When the Sb_{Ru} defect in Ti4RuAlN2 (P-6m2) (1 out of 4) is calculated with r2SCAN meta-GGA (remark: doubtful), the substitution energy E_sub is -0.28 eV.